First-principles data

According to r2SCAN meta-GGA, monoclinic V2MnNa2S6 (C2/m, #12) has a magnitude of e²qQ/h at the Mn site of 23.0 MHz, a position of the highest-frequency peak in the manganese NQR spectrum of 6.51 MHz, a V-site Vzz of 0.77 ×10²¹ V/m², an asymmetry parameter of the electric field gradient at V of 0.86, a magnitude of e²qQ/h at the V site of 0.970 MHz and a position of the highest-frequency peak in the vanadium NQR spectrum of 0.191 MHz.

At the r2SCAN+U level, tetragonal VScLiF6 (P4_2nm, #102) shows a magnitude of e²qQ/h at the Sc site of 10.8 MHz, a position of the highest-frequency peak in the scandium NQR spectrum of 2.14 MHz, a V-site Vzz of 1.14 ×10²¹ V/m², an asymmetry parameter of the electric field gradient at V of 0.79, a magnitude of e²qQ/h at the V site of 1.44 MHz and a position of the highest-frequency peak in the vanadium NQR spectrum of 0.288 MHz.

According to r2SCAN meta-GGA, orthorhombic AlGa2RhSc3Ge2 (Amm2, #38) has a magnitude of e²qQ/h at the Ge site of 35.5 MHz and a position of the highest-frequency peak in the germanium NQR spectrum of 5.82 MHz.

At the r2SCAN meta-GGA level, tetragonal NH4CsBr2 (I4_1/amd, #141) shows a magnitude of e²qQ/h at the N site of 0.155 MHz, a position of the highest-frequency peak in the nitrogen NQR spectrum of 0.116 MHz, a H-site Vzz of 3.13 ×10²¹ V/m², an asymmetry parameter of the electric field gradient at H of 0.03, a magnitude of e²qQ/h at the H site of 0.217 MHz and a position of the highest-frequency peak in the hydrogen NQR spectrum of 0.164 MHz.

At the r2SCAN+U level, cubic RuCuO3 (Im-3, #204) shows a magnitude of e²qQ/h at the O site of 4.96 MHz and a position of the highest-frequency peak in the oxygen NQR spectrum of 1.43 MHz.

According to r2SCAN meta-GGA, orthorhombic Zn2Au5Ca (Immm, #71) has a magnitude of e²qQ/h at the Zn site of 16.4 MHz and a position of the highest-frequency peak in the zinc NQR spectrum of 4.83 MHz.

At the r2SCAN meta-GGA level, hexagonal InVHfC (P-6m2, #187) shows a magnitude of e²qQ/h at the V site of 0.250 MHz, a position of the highest-frequency peak in the vanadium NQR spectrum of 0.054 MHz, a C-site Vzz of 0.07 ×10²¹ V/m² and an asymmetry parameter of the electric field gradient at C of 0.00.

According to r2SCAN meta-GGA, tetragonal Ta2SrK2O7 (I4/mmm, #139) has a magnitude of e²qQ/h at the Sr site of 7.85 MHz, a position of the highest-frequency peak in the strontium NQR spectrum of 1.31 MHz, a Ta-site Vzz of -19.0 ×10²¹ V/m², an asymmetry parameter of the electric field gradient at Ta of 0.00, a magnitude of e²qQ/h at the Ta site of 1458 MHz and a position of the highest-frequency peak in the tantalum NQR spectrum of 312 MHz.

At the r2SCAN meta-GGA level, LiCaPdF6 (P42nm) shows a magnitude of e²qQ/h at the Ca site of 2.53 MHz and a position of the highest-frequency peak in the calcium NQR spectrum of 0.494 MHz.

According to r2SCAN meta-GGA, tetragonal ZnTaTi2C (P4/mmm, #123) has a magnitude of e²qQ/h at the Ta site of 5074 MHz, a position of the highest-frequency peak in the tantalum NQR spectrum of 1087 MHz, a Zn-site Vzz of 0.87 ×10²¹ V/m², an asymmetry parameter of the electric field gradient at Zn of 0.00, a magnitude of e²qQ/h at the Zn site of 2.57 MHz and a position of the highest-frequency peak in the zinc NQR spectrum of 0.772 MHz.

At the r2SCAN meta-GGA level, monoclinic AlAuCu (C2/m, #12) shows a magnitude of e²qQ/h at the Al site of 6.39 MHz and a position of the highest-frequency peak in the aluminum NQR spectrum of 1.86 MHz.

According to r2SCAN+rVV10, MgGa2Cl6 (C2/c) has a magnitude of e²qQ/h at the Ga site of 45.3 MHz and a position of the highest-frequency peak in the gallium NQR spectrum of 23.9 MHz.

According to r2SCAN meta-GGA, tetragonal In3MgCa (I-4m2, #119) has a magnitude of e²qQ/h at the Mg site of 4.45 MHz and a position of the highest-frequency peak in the magnesium NQR spectrum of 1.33 MHz.

At the r2SCAN meta-GGA level, orthorhombic AlAuSc (Pnma, #62) shows a magnitude of e²qQ/h at the Al site of 7.53 MHz and a position of the highest-frequency peak in the aluminum NQR spectrum of 2.26 MHz.

According to r2SCAN meta-GGA, orthorhombic CuLaSi2 (Cmcm, #63) has a magnitude of e²qQ/h at the Cu site of 6.91 MHz and a position of the highest-frequency peak in the copper NQR spectrum of 3.46 MHz.

According to r2SCAN meta-GGA, tetragonal ZnPd9Ti2 (P4/mmm, #123) has a magnitude of e²qQ/h at the Zn site of 2.29 MHz and a position of the highest-frequency peak in the zinc NQR spectrum of 0.688 MHz.

According to r2SCAN+rVV10, trigonal NaRbPoCl6 (P312, #149) has a magnitude of e²qQ/h at the Na site of 0.415 MHz, a position of the highest-frequency peak in the sodium NQR spectrum of 0.208 MHz, a Po-site Vzz of -0.114 ×10²¹ V/m², an asymmetry parameter of the electric field gradient at Po of 0.00, a Cl-site Vzz of 14.9 ×10²¹ V/m² and an asymmetry parameter of the electric field gradient at Cl of 0.11.

At the r2SCAN meta-GGA level, H-lanthanum borate shows a magnitude of e²qQ/h at the B site of 2.62 MHz and a position of the highest-frequency peak in the boron NQR spectrum of 1.31 MHz.

At the r2SCAN meta-GGA level, monoclinic NbMgO3F (C2/m, #12) shows a magnitude of e²qQ/h at the Nb site of 38.4 MHz, a position of the highest-frequency peak in the niobium NQR spectrum of 6.16 MHz, a F-site Vzz of -5.40 ×10²¹ V/m² and an asymmetry parameter of the electric field gradient at F of 0.38.

At the r2SCAN meta-GGA level, trigonal ZnGeTeO6 (P312, #149) shows a magnitude of e²qQ/h at the O site of 7.48 MHz and a position of the highest-frequency peak in the oxygen NQR spectrum of 2.12 MHz.

At the r2SCAN meta-GGA level, monoclinic AgPd2Sr2 (C2/c, #15) shows a magnitude of e²qQ/h at the Pd site of 188 MHz, a position of the highest-frequency peak in the palladium NQR spectrum of 51.5 MHz, an Ag-site Vzz of -8.91 ×10²¹ V/m² and an asymmetry parameter of the electric field gradient at Ag of 0.18.

According to r2SCAN meta-GGA, tetragonal Ir4Ca2Ge3As (P-4m2, #115) has a magnitude of e²qQ/h at the As site of 47.8 MHz and a position of the highest-frequency peak in the arsenic NQR spectrum of 23.9 MHz.

At the r2SCAN+U level, monoclinic Pu3GaRb2O12 (C2/m, #12) shows a magnitude of e²qQ/h at the Ga site of 25.9 MHz and a position of the highest-frequency peak in the gallium NQR spectrum of 12.9 MHz.

According to r2SCAN meta-GGA, tetragonal InZn3Au4Sr2 (P-4m2, #115) has a magnitude of e²qQ/h at the In site of 68.5 MHz and a position of the highest-frequency peak in the indium NQR spectrum of 11.4 MHz.

According to r2SCAN meta-GGA, Ba2SrO3 (Immm) has a magnitude of e²qQ/h at the Sr site of 31.0 MHz and a position of the highest-frequency peak in the strontium NQR spectrum of 4.77 MHz.

According to r2SCAN+rVV10, monoclinic C3H15Cl3MnNO3P (P2_1, #4) has a magnitude of e²qQ/h at the Mn site of 6.70 MHz, a position of the highest-frequency peak in the manganese NQR spectrum of 1.78 MHz, a P-site Vzz of 2.84 ×10²¹ V/m² and an asymmetry parameter of the electric field gradient at P of 0.92.

According to r2SCAN meta-GGA, tetragonal RhNiLaSi2 (P4/nmm, #129) has a magnitude of e²qQ/h at the Ni site of 4.35 MHz, a position of the highest-frequency peak in the nickel NQR spectrum of 2.17 MHz, a Rh-site Vzz of 1.36 ×10²¹ V/m² and an asymmetry parameter of the electric field gradient at Rh of 0.00.

At the r2SCAN meta-GGA level, orthorhombic In2ZnMg3 (Ibam, #72) shows a magnitude of e²qQ/h at the In site of 131 MHz and a position of the highest-frequency peak in the indium NQR spectrum of 21.8 MHz.

At the r2SCAN meta-GGA level, tetragonal GaPt4Pd4 (I4/mmm, #139) shows a magnitude of e²qQ/h at the Ga site of 4.52 MHz and a position of the highest-frequency peak in the gallium NQR spectrum of 2.26 MHz.

At the r2SCAN meta-GGA level, monoclinic ScAuSrSe3 (C2/m, #12) shows a magnitude of e²qQ/h at the Sc site of 8.24 MHz and a position of the highest-frequency peak in the scandium NQR spectrum of 1.75 MHz.

According to r2SCAN+U, tetragonal WCrBiO6 (P4_2nm, #102) has a magnitude of e²qQ/h at the Cr site of 5.98 MHz, a position of the highest-frequency peak in the chromium NQR spectrum of 3.10 MHz, a W-site Vzz of 9.23 ×10²¹ V/m² and an asymmetry parameter of the electric field gradient at W of 0.46.

At the r2SCAN meta-GGA level, orthorhombic Mn2LaSiC (Cmcm, #63) shows a magnitude of e²qQ/h at the Mn site of 29.4 MHz, a position of the highest-frequency peak in the manganese NQR spectrum of 8.41 MHz, a Si-site Vzz of -1.02 ×10²¹ V/m², an asymmetry parameter of the electric field gradient at Si of 0.82, a C-site Vzz of -2.71 ×10²¹ V/m² and an asymmetry parameter of the electric field gradient at C of 0.56.